Computed values

* ScIn2N3 (P-3m1), -2.25% biaxial strain in the (0001) plane, other dimensions held: r²SCAN average nearest-neighbor distance 2.261 Å, shortest bond length from N to its first coordination sphere 2.230 Å, maximum first-shell N–neighbour separation r_max 2.295 Å
* trigonal In6PAs2Sb3 (P3m1): HSE06 (remark: doubtful: it includes the strain energy of another functional's geometry) formation energy per atom -0.25 eV atom⁻¹
* rhombohedral Bi3AlSe6 (R3m): DD-r²SCANH+SOC (remark: doubtful: the k-points may have missed a band edge, or a crossing of bands) calculated lowest direct band-gap energy E_dir 0.481 eV
* monoclinic Cu2Sc2STe3 (C2), +0.5% biaxial strain in the (100) plane: r²SCANh+SOC calculated band gap Eg 0.37 eV
* rhombohedral Mg4ZnSe5 (R-3m): r²SCAN50 calculated band gap Eg 4.35 eV
* monoclinic Hf2ZrTiS4Se4 (C2/m): CAM-B3LYP calculated band gap Eg 3.38 eV
* RhCuAl6 (P4/mmm): HISS+SOC calculated band gap Eg 0.00 eV
* tetragonal Li2TlGaTe4 (I-4): r²SCAN unit cell dimension a 6.440 Å, c-axis length 12.44 Å, volumetric mass density 5.138 g/cc, average nearest-neighbor distance 2.695 Å, shortest bond length from Te to its first coordination sphere 2.630 Å, maximum first-shell Te–neighbour separation r_max 2.877 Å
* Ba2Ca8ZnCd (I4/mmm): SOGGA formation energy per atom -0.05 eV atom⁻¹
* orthorhombic Cu2SnO3 (Imm2): PBEsol min. optical phonon freq. at Γ (imag. as negative) -63.70 cm^-1
* hexagonal NiGe (nickel monogermanide) (P6_3/mmc): PET-OMat-S (machine-learned potential) (remark: without LO-TO splitting) maximum zone-center phonon frequency (no LO-TO splitting) 303 cm^-1
* rhombohedral HgMn3S2Te2 (R3m), on the lattice of HgZn3S2Te2: r²SCAN density of states within about 0.2 eV of the Fermi energy 0.222 states/eV per atom, spin polarisation in the vicinity of the Fermi level -73.47 %, largest single-site spin moment (m_max) 4.430 μ_B